Computed values

ScWC2 (R-3m) / r2SCAN meta-GGA / nearest neighbours (W–C): 2.17 Å / nearest neighbours (Sc–C): 2.29 Å